First-principles data

Formula	Case	Functional	Remark	Result
MAX-phase Zr2InN(0001)/perovskite GdScO3(110)	-	r2SCAN+rVV10	-	shortest distance across 2.16 Å; interface dipole 1.59 eV
P63/mmc Ti(0001) on F-43m AlSb(111)B	-	r2SCAN+rVV10	-	shortest distance across 2.71 Å; interface dipole -0.66 eV
a-ZrO2 with a crystalline MoNb metal gate, interfacial oxygen 7 nm⁻²	-	r2SCAN meta-GGA	a learned potential made the glass; this method failed its lab check	effective work function 4.193 eV
a-Zr0.6Tm0.4O1.54N0.17/Si gate stack	-	dielectric-dependent PBE0	a learned potential made the glass; this method failed its lab check; 4f levels left out	computed insulator gap 4.985 eV
a-HfSiO4 with a crystalline AlTi metal gate, interfacial oxygen 4.5 nm⁻²	-	r2SCAN meta-GGA	a learned potential made the glass; this method failed its lab check	effective work function 4.247 eV
Al0.75Ga0.25P/GaP heterostructure grown on Al0.75Ga0.25P(001)	-	HSE06 with spin–orbit coupling	-	electron barrier from the first layer into the second 0.396 eV; hole barrier from the first layer into the second -0.468 eV; computed first layer's gap 2.242 eV; computed second layer's gap 2.169 eV
YRh5/AlN(10-10)	-	r2SCAN meta-GGA	-	interface energy 1.01 J/m²
tetragonal Cr5B3(112)/trigonal BaMg2P2(0001)	-	r2SCAN+rVV10	this method failed a lab check: work of separation	work of separation 2.40 J/m²
I-4 InPS4(100) on R-3c Ba3W2O9(11-20)	-	r2SCAN+rVV10	-	work of separation 0.23 J/m²; shortest distance across 3.00 Å; interface dipole 0.29 eV
interfacial N occupying the O site at the Au(001)/β-Ga2O3(100) contact	2.83×10¹⁴ cm⁻²	r2SCAN meta-GGA	an idealized interface; this method failed its lab check on Si and Ge	energy relative to the main interface site (in place of O, in the interior of β-Ga2O3) 1.47 eV; energy relative to the main interface site (in place of O, in the sixth atomic layer of β-Ga2O3) 1.59 eV; energy relative to the main interface site (in place of O, in the fifth atomic layer of β-Ga2O3) 1.29 eV; energy relative to the main interface site (in place of O, in the first atomic layer of β-Ga2O3) 0.00 eV
film of cubic AlAs(110) on tetragonal CuGaSe2(110)	-	r2SCAN+rVV10 with HSE06 band edges	-	valence offset (film less substrate) -0.12 eV
P4/nmm NdOCl(001) on I-43m Ca4Al6O13(100)	-	r2SCAN+rVV10	-	work of separation 0.58 J/m²; shortest distance across 2.35 Å; interface dipole 0.88 eV
TaN(11-20) [P-62m] on a tetragonal Ba3In2O6(001) substrate	-	r2SCAN+rVV10 with HSE06 band edges	this method failed a lab check: a barrier's change between two metals on one substrate	electron barrier -0.25 eV; hole barrier 2.37 eV
a-Ca0.9Mg0.1O/Ga2AsSb gate stack	-	r2SCAN with hybrid band edges	a learned potential made the glass; this method failed its lab check	electron barrier 1.734 eV; hole barrier 2.673 eV
Si/Si0.875Ge0.125 heterostructure grown on Ge(001)	-	HSE06 with spin–orbit coupling	-	electron barrier from the first layer into the second 0.097 eV; hole barrier from the first layer into the second -0.072 eV; computed first layer's gap 0.469 eV; computed second layer's gap 0.494 eV
rhombohedral Al2O3(0001)/orthorhombic Sb2Se3(100)	-	r2SCAN+rVV10	-	work of separation 0.39 J/m²; shortest distance across 2.56 Å; interface dipole 0.65 eV